We ran r2SCAN on InAl3As4 (P-43m) and found that its In root mean square displacement (1D RMSD) at 298 K is 0.097 angstrom, its Al root mean square displacement (1D RMSD) at 298 K is 0.092 angstrom and its As root mean square displacement (1D RMSD) at 298 K is 0.087 angstrom.
We ran r²SCAN+U on Mg2FeSbO6 (R3) and found that its Mg root mean square displacement (1D RMSD) at 298 K is 0.070 angstrom, its Fe root mean square displacement (1D RMSD) at 298 K is 0.062 angstrom, its Sb root mean square displacement (1D RMSD) at 298 K is 0.051 angstrom and its O root mean square displacement (1D RMSD) at 298 K is 0.069 angstrom.
When PbBi2S4 (Pnma) is calculated with r²SCAN+rVV10, the Pb root mean square displacement (1D RMSD) at 298 K is 0.138 angstrom, the Bi root mean square displacement (1D RMSD) at 298 K is 0.121 angstrom and the S root mean square displacement (1D RMSD) at 298 K is 0.108 angstrom.
When Hf3Ni2Si3 (Cmcm, orthorhombic) is calculated with r2SCAN, the Hf root mean square displacement (1D RMSD) at 298 K is 0.059 angstrom, the Ni root mean square displacement (1D RMSD) at 298 K is 0.073 angstrom and the Si root mean square displacement (1D RMSD) at 298 K is 0.066 angstrom.
We ran r²SCAN+U on α-cobalt metavanadate and found that its Co root mean square displacement (1D RMSD) at 298 K is 0.089 angstrom, its V root mean square displacement (1D RMSD) at 298 K is 0.073 angstrom and its O root mean square displacement (1D RMSD) at 298 K is 0.095 angstrom.
When NaBa4Sb3O12 (Im-3m, cubic) is calculated with r2SCAN, the Na root mean square displacement (1D RMSD) at 298 K is 0.082 angstrom, the Ba root mean square displacement (1D RMSD) at 298 K is 0.081 angstrom, the Sb root mean square displacement (1D RMSD) at 298 K is 0.054 angstrom and the O root mean square displacement (1D RMSD) at 298 K is 0.093 angstrom.
When C2H3K2O5P (P21/c, monoclinic) is calculated with r²SCAN+rVV10, the K root mean square displacement (1D RMSD) at 298 K is 0.139 angstrom, the H root mean square displacement (1D RMSD) at 298 K is 0.173 angstrom, the C root mean square displacement (1D RMSD) at 298 K is 0.118 angstrom, the P root mean square displacement (1D RMSD) at 298 K is 0.112 angstrom and the O root mean square displacement (1D RMSD) at 298 K is 0.142 angstrom.
When Ca2MnN3 (C2/c, monoclinic) is calculated with r2SCAN, the Ca root mean square displacement (1D RMSD) at 298 K is 0.089 angstrom, the Mn root mean square displacement (1D RMSD) at 298 K is 0.065 angstrom and the N root mean square displacement (1D RMSD) at 298 K is 0.097 angstrom.
We ran r2SCAN on SrOs2P2 (I4/mmm, tetragonal) and found that its Sr root mean square displacement (1D RMSD) at 298 K is 0.098 angstrom, its Os root mean square displacement (1D RMSD) at 298 K is 0.073 angstrom and its P root mean square displacement (1D RMSD) at 298 K is 0.078 angstrom.
We ran r²SCAN+rVV10 on YTeF (P4/nmm, tetragonal) and found that its Y root mean square displacement (1D RMSD) at 298 K is 0.088 angstrom, its Te root mean square displacement (1D RMSD) at 298 K is 0.085 angstrom and its F root mean square displacement (1D RMSD) at 298 K is 0.108 angstrom.
We ran r2SCAN on barium cuprate (BaCuO2) (Cmcm, orthorhombic) and found that its Ba root mean square displacement (1D RMSD) at 298 K is 0.102 angstrom, its Cu root mean square displacement (1D RMSD) at 298 K is 0.085 angstrom and its O root mean square displacement (1D RMSD) at 298 K is 0.099 angstrom.
When monoclinic Rb2KYF6 is calculated with r2SCAN, the Rb root mean square displacement (1D RMSD) at 298 K is 0.167 angstrom, the K root mean square displacement (1D RMSD) at 298 K is 0.133 angstrom, the Y root mean square displacement (1D RMSD) at 298 K is 0.112 angstrom and the F root mean square displacement (1D RMSD) at 298 K is 0.187 angstrom.
When SrBi2O6 (P63/mcm) is calculated with r2SCAN, the Sr root mean square displacement (1D RMSD) at 298 K is 0.094 angstrom, the Bi root mean square displacement (1D RMSD) at 298 K is 0.081 angstrom and the O root mean square displacement (1D RMSD) at 298 K is 0.105 angstrom.
When BaGa4O7 (Pmn21, orthorhombic) is calculated with r2SCAN, the Ba root mean square displacement (1D RMSD) at 298 K is 0.126 angstrom, the Ga root mean square displacement (1D RMSD) at 298 K is 0.086 angstrom and the O root mean square displacement (1D RMSD) at 298 K is 0.110 angstrom.
We ran r²SCAN+U on SrFe3O(PO4)3 (P21/m, monoclinic) and found that its Sr root mean square displacement (1D RMSD) at 298 K is 0.091 angstrom, its Fe root mean square displacement (1D RMSD) at 298 K is 0.076 angstrom, its P root mean square displacement (1D RMSD) at 298 K is 0.074 angstrom and its O root mean square displacement (1D RMSD) at 298 K is 0.101 angstrom.
We ran r2SCAN on MgCoGe (P4/nmm) and found that its Mg root mean square displacement (1D RMSD) at 298 K is 0.090 angstrom, its Co root mean square displacement (1D RMSD) at 298 K is 0.072 angstrom and its Ge root mean square displacement (1D RMSD) at 298 K is 0.075 angstrom.